Within SevenNet-l3i5 (machine-learned potential), the (010) surface of SnGeTe2 (Cm) (4.3 Å film) is found to have a surface energy of 0.2 J/m2. A (11-20)-oriented surface of BeGePAs (R3m, no. 160) (9.4-Å-thick slab) was studied in BLYP (remark: doubtful: it includes the strain energy of another functional's geometry), where its surface energy equals 0.6 J/m2. Within vdW-DF-C09, a (100)-oriented surface of IrNiSi2 (Pmn2_1, no. 31) (5.2-Å-thick slab) (remark: doubtful: it includes the strain energy of another functional's geometry) is found to have a surface energy of 2.5 J/m2. Within r2SCAN+rVV10, a (001)-oriented surface of CrB-type SrSi (6.1-Å-thick slab) (remark: doubtful: it includes the strain energy of another functional's geometry) is found to have a surface energy of 0.9 J/m2. Within PET-OMat-S (machine-learned potential), a (010)-oriented surface of monoclinic Cu2GeS3 (5.6-Å-thick slab) is found to have a surface energy of 0.4 J/m2. The (110) surface of TiNbSi4 (F222) (6.3 Å film) was studied in PBE, where its surface energy equals 2.4 J/m2. Within PBEsol, a (11-20)-oriented surface of ordered Sn0.5Ge0.5S0.5Te0.5 (R3m, no. 160) (4.1-Å-thick slab) is found to have a surface energy of 0.2 J/m2. Within PBE+D3(BJ), a (100)-oriented surface of α-CdSO4 (9.9-Å-thick slab) (remark: doubtful: it includes the strain energy of another functional's geometry) is found to have a surface energy of 0.6 J/m2. Within SevenNet-l3i5+D3(BJ) (machine-learned potential), a (110)-oriented surface of fluorite-type SrCl2 (12.2-Å-thick slab) is found to have a surface energy of 0.4 J/m2. A (110)-oriented surface of cubic TaC (6.3-Å-thick slab) was studied in MACE-MPA-0 (machine-learned potential), where its surface energy equals 2.7 J/m2. Experiment gives TaC (phase not stated) a mean surface energy of 1.29 J/m² (1373 K). A (11-20)-oriented surface of Co3Ge2 (P-6m2, no. 187) (5.8-Å-thick slab) was studied in PBEsol, where its surface energy equals 1.7 J/m2. Within r2SCAN, the (10-10) surface of TiS (P63/mmc) (11.0 Å film) is found to have a surface energy of 1.1 J/m2. Within MACE-MPA-0 (machine-learned potential), a (010)-oriented surface of ordered Hf0.75Ti0.25O2 (Immm, no. 71) (10.1-Å-thick slab) is found to have a surface energy of 0.9 J/m2. Within LDA, a (100)-oriented surface of GaNO4 (I-4, no. 82) (9.1-Å-thick slab) (remark: doubtful: it includes the strain energy of another functional's geometry) is found to have a surface energy of -0.3 J/m2. A (010)-oriented surface of Na2PtO2 (Immm, no. 71) (7.0-Å-thick slab) was studied in PBE, where its surface energy equals 0.7 J/m2. Within PBEsol, a (110)-oriented surface of half-Heusler ZrCoBi (6.6-Å-thick slab) (remark: doubtful: it includes the strain energy of another functional's geometry) is found to have a surface energy of 1.7 J/m2. Within PBEsol, a (100)-oriented surface of SnSi2CGe2 (Imm2, no. 44) (3.8-Å-thick slab) is found to have a surface energy of 0.9 J/m2. Within r2SCAN, a (11-20)-oriented surface of ordered InP0.8As0.2 (R3m, no. 160) (4.2-Å-thick slab) is found to have a surface energy of 0.6 J/m2. A (100)-oriented surface of HfCoNiSi2 (I-4m2, no. 119) (7.4-Å-thick slab) was studied in LDA (remark: doubtful: it includes the strain energy of another functional's geometry), where its surface energy equals 2.7 J/m2. Within r2SCAN, the (11-20) surface of Tl2VCS (P-6m2) (3.5 Å film) (remark: doubtful: it includes the strain energy of another functional's geometry) is found to have a surface energy of 0.6 J/m2. The (110) surface of CaHfIrZn (F-43m) (9.4 Å film) was studied in PET-OMat-S (machine-learned potential), where its surface energy equals 0.5 J/m2. Within PBE, the (001) surface of rock-salt InN (Fm-3m) (18.6 Å film) (remark: doubtful: it includes the strain energy of another functional's geometry) is found to have a surface energy of 0.7 J/m2. A (110)-oriented surface of HInO2 (Pmn2_1, no. 31) (13.6-Å-thick slab) was studied in PBE, where its surface energy equals 0.8 J/m2. The (010) surface of Mo3Al (Immm) (8.8 Å film) was studied in SevenNet-l3i5 (machine-learned potential), where its surface energy equals 2.3 J/m2. Within PET-MAD-S 1.6 (machine-learned potential), a (11-20)-oriented surface of rhombohedral LaAlO3 (5.4-Å-thick slab) is found to have a surface energy of 1.4 J/m2. Within SevenNet-l3i5 (machine-learned potential), a (010)-oriented surface of orthorhombic NiGe (3.5-Å-thick slab) is found to have a surface energy of 0.8 J/m2. Within PBE, a (10-10)-oriented surface of NiAs-type VP (13.6-Å-thick slab) is found to have a surface energy of 1.6 J/m2. Within r2SCAN, a (110)-oriented surface of Re2AlB2 (Cmmm, no. 65) (5.9-Å-thick slab) is found to have a surface energy of 3.0 J/m2. A (100)-oriented surface of LaLuO3 (Pnma, no. 62) (9.0-Å-thick slab) was studied in PBE, where its surface energy equals 1.0 J/m2. A (010)-oriented surface of TiPtNiAl3 (Amm2, no. 38) (5.8-Å-thick slab) was studied in PBE (remark: doubtful: it includes the strain energy of another functional's geometry), where its surface energy equals 1.8 J/m2. The (0001) surface of α-quartz SiO2 (P3221) (7.3 Å film) was studied in TPSS (remark: doubtful: it includes the strain energy of another functional's geometry), where its surface energy equals 2.4 J/m2. In experiments on SiO2 (quartz, P3121), the mean surface energy is 0.78 J/m² (powder). Within PET-OMat-S (machine-learned potential), the (100) surface of InGa2P2As (Imm2) (4.0 Å film) is found to have a surface energy of 0.5 J/m2.